Computed values

rock-salt MgO, pair made of an O monovacancy and an O monovacancy (V(O)–V(O)), global-minimum configuration found for each charge state; DFT-HSE06 (remark: the pair may not be bound; a doubtful electronic state; not checked against measurements); (2+/1+) level relative to the valence band maximum 3.29 eV; shift per unit pressure of the (+2/+1) defect level measured from the valence band edge, E_T − E_V -15 meV/GPa; pressure coefficient of E_C − ε(+2/+1) 79 meV/GPa
alpha-AlF3 (space group R-3c), Mo replacing Al (Mo(Al)); DFT-HSE06 (remark: less sure for a partly filled d or f shell; the host's gap may be too narrow); (2+/1+) level relative to the valence band maximum 2.29 eV; (2+/1+) level's depth below the conduction band minimum 8.25 eV; (1+/0) level relative to the valence band maximum 4.50 eV; (1+/0) level's depth below the conduction band minimum 6.04 eV; (0/1−) level relative to the valence band maximum 9.42 eV; (0/1−) level's depth below the conduction band minimum 1.11 eV